First-principles data

Within DFT (PBEsol), a 2D sheet of TaS₂ (bilayer, one layer rotated by 180°, S at the hollow site) is found to have a density of states N(E) averaged over approximately EF ± 0.2 eV of 0.723 states/eV per atom.
Within DFT (PBEsol), MgHgO2 (space group P3m1) is found to have a cell length a of 3.371 Å, a length of lattice vector c of 5.828 Å, a calculated density of 7.436 g cm⁻³, a mean NN distance of 2.028 Å and an average distance between Mg and its 4 nearest neighbours of 2.003 Å.
Within DFT-LDA, a 2D sheet of VS₂ (remark: doubtful: it includes the strain energy of another functional's geometry) is found to have a ΔHf of -1.01 eV/atom.
Within rSCAN, SrMg₂Bi₂ (space group P-3m1) is found to have a computed band gap Eg of 1.01 eV.